Computed values

- HfSi<sub>2</sub>O<sub>6</sub> (C2/c), at 600 kelvin: r²SCAN lattice thermal conductivity κ<sub>L</sub> 5.1 W m⁻¹ K⁻¹, lattice contribution to thermal conductivity in the isotopically pure limit 5.1 W m⁻¹ K⁻¹, lattice thermal conductivity including grain-boundary scattering (100 nm grains) 3.9 W m⁻¹ K⁻¹, phonon thermal diffusivity D<sub>ph</sub> 1.8 mm²/s, isochoric heat capacity Cv 2.82 MJ/(m³ K), heat-capacity-weighted anharmonic linewidth-to-frequency ratio in percent 2.5
- PbPdF4 (I4/mcm), at 300 K: r²SCAN lattice thermal conductivity κ<sub>L</sub> 1.9 W m⁻¹ K⁻¹, lattice contribution to thermal conductivity in the isotopically pure limit 1.9 W m⁻¹ K⁻¹, lattice thermal conductivity including grain-boundary scattering (100 nm grains) 1.6 W m⁻¹ K⁻¹, phonon thermal diffusivity D<sub>ph</sub> 0.81 mm²/s, isochoric heat capacity Cv 2.36 MJ/(m³ K), heat-capacity-weighted anharmonic linewidth-to-frequency ratio in percent 5.8
- ZrCuSiAs-type LaMnAsO (P4/nmm), at 600 K: r²SCAN lattice thermal conductivity along the a axis 6.3 W m⁻¹ K⁻¹, κ<sub>ph</sub> ∥ b 6.3 W m⁻¹ K⁻¹, lattice thermal conductivity along the c axis 2.5 W m⁻¹ K⁻¹
- MgZn<sub>2</sub>WN<sub>4</sub> (I-42m), at 600 kelvin: r²SCAN lattice thermal conductivity along the a axis 16 W m⁻¹ K⁻¹, κ<sub>ph</sub> ∥ b 16 W m⁻¹ K⁻¹, lattice thermal conductivity along the c axis 18 W m⁻¹ K⁻¹
- In<sub>2</sub>Te<sub>2</sub>S (Imm2), at 300 kelvin: r²SCAN+rVV10 lattice thermal conductivity κ<sub>L</sub> 2.9 W m⁻¹ K⁻¹, lattice contribution to thermal conductivity in the isotopically pure limit 3.0 W m⁻¹ K⁻¹, lattice thermal conductivity including grain-boundary scattering (100 nm grains) 2.0 W m⁻¹ K⁻¹, phonon thermal diffusivity D<sub>ph</sub> 2.4 mm²/s, isochoric heat capacity Cv 1.21 MJ/(m³ K), heat-capacity-weighted anharmonic linewidth-to-frequency ratio in percent 1.9
- Cu<sub>2</sub>ScGaO<sub>4</sub> (P-3m1), at 300 kelvin: r²SCAN lattice thermal conductivity κ<sub>L</sub> 17 W m⁻¹ K⁻¹, lattice contribution to thermal conductivity in the isotopically pure limit 17 W m⁻¹ K⁻¹, lattice thermal conductivity including grain-boundary scattering (100 nm grains) 9.9 W m⁻¹ K⁻¹, phonon thermal diffusivity D<sub>ph</sub> 6.2 mm²/s, isochoric heat capacity Cv 2.74 MJ/(m³ K), heat-capacity-weighted anharmonic linewidth-to-frequency ratio in percent 2.1
- CsNaHfO3 (Cmcm), at 600 K: r²SCAN lattice thermal conductivity along the a axis 1.8 W m⁻¹ K⁻¹, κ<sub>ph</sub> ∥ b 1.2 W m⁻¹ K⁻¹, lattice thermal conductivity along the c axis 3.1 W m⁻¹ K⁻¹
- Cu<sub>2</sub>ZnSiSe<sub>2</sub>S<sub>2</sub> (Fmm2), at 300 kelvin: r²SCAN lattice thermal conductivity along the a axis 5.7 W m⁻¹ K⁻¹, κ<sub>ph</sub> ∥ b 6.7 W m⁻¹ K⁻¹, lattice thermal conductivity along the c axis 5.7 W m⁻¹ K⁻¹
- AgMgF<sub>6</sub> (P-1), at 300 kelvin: r²SCAN lattice thermal conductivity κ<sub>L</sub> 6.0 W m⁻¹ K⁻¹, lattice contribution to thermal conductivity in the isotopically pure limit 6.0 W m⁻¹ K⁻¹, lattice thermal conductivity including grain-boundary scattering (100 nm grains) 4.8 W m⁻¹ K⁻¹, phonon thermal diffusivity D<sub>ph</sub> 2.1 mm²/s, isochoric heat capacity Cv 2.81 MJ/(m³ K), heat-capacity-weighted anharmonic linewidth-to-frequency ratio in percent 3.0
- luberoite (Pt<sub>5</sub>Se<sub>4</sub>), at 600 kelvin: r²SCAN (remark: metallic, and in good metals electrons carry most of the heat; by PBEsol, their part is 33 W/(m K) at 300 K; the lattice part leaves out scattering by electrons, so may be too high) lattice thermal conductivity along the a axis 4.8 W m⁻¹ K⁻¹, κ<sub>ph</sub> ∥ b 6.1 W m⁻¹ K⁻¹, lattice thermal conductivity along the c axis 2.2 W m⁻¹ K⁻¹
- Y<sub>2</sub>CuInS<sub>4</sub> (Cmcm), at 300 kelvin: r²SCAN lattice thermal conductivity κ<sub>L</sub> 1.1 W m⁻¹ K⁻¹, lattice contribution to thermal conductivity in the isotopically pure limit 1.1 W m⁻¹ K⁻¹, lattice thermal conductivity including grain-boundary scattering (100 nm grains) 0.93 W m⁻¹ K⁻¹, phonon thermal diffusivity D<sub>ph</sub> 0.63 mm²/s, isochoric heat capacity Cv 1.70 MJ/(m³ K), heat-capacity-weighted anharmonic linewidth-to-frequency ratio in percent 4.2
- Rb<sub>2</sub>PtC<sub>2</sub> (P-3m1), at 300 kelvin: r²SCAN lattice thermal conductivity along the a axis 1.4 W m⁻¹ K⁻¹, κ<sub>ph</sub> ∥ b 1.4 W m⁻¹ K⁻¹, lattice thermal conductivity along the c axis 17 W m⁻¹ K⁻¹